With PBEsol on r2SCAN+rVV10 cells, we obtain for amorphous Hf2Si2O5N2 (remark: a learned potential made the glass) a computed HOMO–LUMO gap including tail states of 3.03 eV. With HISS, we obtain for amorphous In-Sn-Zn-O (In:Sn:Zn = 3:1:2) (remark: a learned potential made the glass; not checked against measurements; larger cells give narrower gaps) a computed gap with band-tail states included of 3.00 eV. With DD-RSH-CAM (Thomas-Fermi range), we obtain for amorphous In-Ga-Zn-O (In:Ga:Zn = 4:2:3) (remark: a learned potential made the glass; this method's gaps are too wide, to judge by measurements; larger cells give narrower gaps) a computed gap with band-tail states included of 3.87 eV. With G₀W₀@r2SCAN, we obtain for amorphous In-Ga-Zn-O (In:Ga:Zn = 1:1:4) (remark: a learned potential made the glass; larger cells give narrower gaps) a computed gap with band-tail states included of 2.82 eV. Calculations on a-In-Zn-O with an In:Zn atomic ratio of 1:3 with HISS (remark: a learned potential made the glass; larger cells give narrower gaps) yield a computed gap with band-tail states included of 2.94 eV. With DD-RSH-CAM (Thomas-Fermi range), we obtain for a-In-Ge-O with an In:Ge atomic ratio of 5:1 (remark: a learned potential made the glass; not checked against measurements; this method's gaps are too wide, to judge by measurements on In-Ga-Zn oxides; larger cells give narrower gaps) a computed gap with band-tail states included of 3.71 eV. With r2SCAN+rVV10, we obtain for amorphous GeSe (remark: a learned potential made the glass) a computed HOMO–LUMO gap including tail states of 0.97 eV. Calculations on a-In-W-O with an In:W atomic ratio of 14:1 with DD-RSH-CAM (Thomas-Fermi range) (remark: a learned potential made the glass; not checked against measurements; this method's gaps are too wide, to judge by measurements on In-Ga-Zn oxides; larger cells give narrower gaps) yield a computed gap with band-tail states included of 3.52 eV.